| Compound | Space group | Theory | Result |
|---|---|---|---|
| Bi$_{17}$W$_3$O$_{34}$ | P1, No. 1 | r2SCAN | calculated direct gap E$_g$^dir 0.80 eV |
| TlAs$_3$O$_8$ | C2/c, No. 15 | HSE06 | calculated direct gap E$_g$^dir 5.09 eV; theoretical density 5.28 g/cc; energy above the convex hull of competing phases -17 meV/atom |
| SrCuHf$_7$O$_{16}$ | P1, No. 1 | PBE0 | calculated direct gap E$_g$^dir 4.68 eV; theoretical density 8.83 g/cc; energy above the convex hull of competing phases 53 meV/atom |
| MgHg$_3$Se$_4$ | P$\bar{4}$3m, No. 215 | HSE06 | calculated direct gap E$_g$^dir 0.76 eV; calculated fundamental gap including spin–orbit effects 0.64 eV |
| La3AlO6 | Cmc21 | HSE06 | calculated direct gap E$_g$^dir 5.89 eV; calculated fundamental gap including spin–orbit effects 5.84 eV; theoretical density 5.79 g/cc; energy above the convex hull of competing phases 20 meV/atom |
| Li2ZnSe2 | P3m1 | HSE06 | calculated direct gap E$_g$^dir 2.49 eV |
| magnesium metaborate (MgB$_2$O$_4$) | C2/c, No. 15 | HSE06 | calculated direct gap E$_g$^dir 8.93 eV; theoretical density 3.33 g/cc; energy above the convex hull of competing phases 39 meV/atom |
| ZnIn$_2$SiN$_4$ | I$\bar{4}$2m, No. 121 | HSE06 | calculated direct gap E$_g$^dir 2.29 eV |